Computed values

| formula | space group | case | method | remark | result |
|---|---|---|---|---|---|
| AsTe | Fm-3m | +0.8% uniaxial strain along [111] | GGA-PBEsol | - | volume 25.0 Å³ per atom |
| Zn2Cd4SeTe5 | Pmm2 | - | GGA-PBEsol | - | bulk modulus 46 GPa |
| Cd2GaInO5 | P6_3/mmc | - | SevenNet-l3i5 (machine-learned potential) | - | bulk modulus 130 GPa |
| Ba2TiSnO6 | P4/mmm | - | RPBE | - | theoretical smallest direct gap 2.722 eV |
| CdO6Si2Zn | R3 | uniaxial [1-100] strain of +3% | HSE06@PBE | - | theoretical band gap 4.71 eV |
| Ga6GdNa | P4/mmm | - | GGA-PBE | - | magnetic moment 0.88 μB per atom |
| AgNaSc2Se2Te2 | P4/mmm | - | GGA-PBE | - | density of states within about 0.2 eV of the Fermi level 0.263 states/eV per atom |
| Co3Te4 | Fd-3m | - | r²SCAN | doubtful | spin polarisation near the Fermi level -34.00 %; largest spin moment on one atom 1.390 μB |
| Ni2CuAl3 | Pm | +1.5% biaxial strain in the (100) plane | SCAN | - | density of states within about 0.2 eV of the Fermi level 0.389 states/eV per atom |
| Li4MoO4 | I4/m | - | GGA-PBE | - | density of states within about 0.2 eV of the Fermi level 0.292 states/eV per atom; spin polarisation near the Fermi level 71.98 %; largest spin moment on one atom 0.547 μB |
| KSe6Te2 | R-3m | - | LDA | - | density of states within about 0.4 eV of the Fermi level 0.576 states/eV per atom |
| cubic CaCoO3 | - | - | GGA-PBEsol | - | volume 10.2 Å³ per atom |